Calculated properties

Crystal	Space group	System	Functional	Remark	Surface energy [J/m2]	measured
Al₃AsP₂	#44	(010) surface plane, 17.6 Å thick film	PBEsol	-	0.99	-
Ir₂P	#225	(111) surface plane, 16.1 Å thick film	rev-vdW-DF2	doubtful: it includes the strain energy of another functional's geometry	2.20	-
L12 Ni₃Si	-	(111) surface plane, 4.0 Å thick film	RPBE	doubtful: it includes the strain energy of another functional's geometry	1.78	-
PtRu	#31	(100) surface plane, 6.8 Å thick film	PET-OMat-S (machine-learned potential)	-	2.45	-
3R-CuO₂Sc	-	(101̄0) surface plane, 5.5 Å thick film	PBE	doubtful: it includes the strain energy of another functional's geometry	1.28	-
ordered CoAs₀.₅Sb₀.₅	#8	(010) surface plane, 11.0 Å thick film	r²SCAN	doubtful: it includes the strain energy of another functional's geometry	1.20	-
O₄SnTi	#65	(010) surface plane, 10.1 Å thick film	MACE-MPA-0+D3(BJ) (machine-learned potential)	-	1.20	-
GeNi₂SiTi₂	#11	(010) surface plane, 5.5 Å thick film	MACE-MPA-0 (machine-learned potential)	-	2.21	-
N₂Na₃O₆P	#44	(010) surface plane, 15.7 Å thick film	SevenNet-l3i5 (machine-learned potential)	-	0.23	-
LaI	P63/mmc	(11-20) surface, 4.0 Å film	PBE	doubtful: the cell's symmetry or starting geometry may have kept it from a lower structure	0.59	-
GaBSb2	R3m	(11-20) surface, 8.1 Å film	MACE-MPA-0 (machine-learned potential)	-	0.32	-
As₂BIn	#156	(112̄0) surface plane, 7.5 Å thick film	PBEsol	-	0.15	-
AsGaNiPd	#31	(010) surface plane, 5.6 Å thick film	r2SCAN+rVV10	-	1.50	-
AgCu₂Sn	#11	(010) surface plane, 6.5 Å thick film	PET-OMAD-S (machine-learned potential)	-	0.92	-
Hg₂K	#74	(110) surface plane, 10.8 Å thick film	PET-MAD-S 1.6 (machine-learned potential)	-	0.32	-
wurtzite MgTe	P63mc	(10-10) surface, 4.0 Å film	LDA	-	0.35	-
ordered Ga₀.₂Al₀.₈As	#82	(100) surface plane, 13.5 Å thick film	PBEsol	-	1.28	-
RhAl3	P4/mmm	(110) surface, 6.0 Å film	MACE-MPA-0 (machine-learned potential)	-	1.28	-
ordered Hf₀.₅Ti₀.₅O₂	#12	(100) surface plane, 12.2 Å thick film	MACE-MPA-0 (machine-learned potential)	-	1.46	-
Au2AgSn	P-6m2	(11-20) surface, 8.3 Å film	MACE-MPA-0 (machine-learned potential)	-	0.46	-
Cd₂HgS₂Se	#156	(112̄0) surface plane, 6.4 Å thick film	PBE	-	0.29	-
WC-type MoP	-	(112̄0) surface plane, 9.6 Å thick film	PW91	doubtful: it includes the strain energy of another functional's geometry	2.38	-
RbS₂Y	#166	(112̄0) surface plane, 6.1 Å thick film	MACE-MPA-0 (machine-learned potential)	-	0.67	-
YNi2Si2	I4/mmm	(100) surface, 4.0 Å film	PW91	doubtful: it includes the strain energy of another functional's geometry	1.71	-
fcc Ti	-	(001) surface plane, 12.3 Å thick film	CHGNet 0.3.0 (machine-learned potential)	-	0.81	Ti (phase not stated): mean surface energy 1.69 J/m² (solid-vapor, at the melting point)
gamma-O₇Si₂Y₂	#14	(010) surface plane, 16.2 Å thick film	r²SCAN	-	1.19	-
GeNiRuSi	#4	(001) surface plane, 14.3 Å thick film	PBE	-	1.54	-
AgCu	#129	(001) surface plane, 14.3 Å thick film	LDA	doubtful: it includes the strain energy of another functional's geometry	1.30	-
ferroelectric orthorhombic O₂Zr	-	(100) surface plane, 10.6 Å thick film	SevenNet-l3i5+D3(BJ) (machine-learned potential)	-	1.51	O2Zr (monoclinic, P21/c): mean surface energy 2.9 J/m² (surface enthalpy, hydrated surface, averaged over facets, calorimetry on nanoparticles)
CoSi2	P-3m1	(11-20) surface, 5.6 Å film	LDA	doubtful: it includes the strain energy of another functional's geometry	1.70	-
N₃Nb₂Ta	#38	(010) surface plane, 4.4 Å thick film	PBEsol	-	3.34	-
bcc In	-	(110) surface plane, 5.4 Å thick film	LDA (VWN)	doubtful: it includes the strain energy of another functional's geometry	0.53	In (I4/mmm): mean surface energy 0.63 J/m² (generally measured just below the melting point)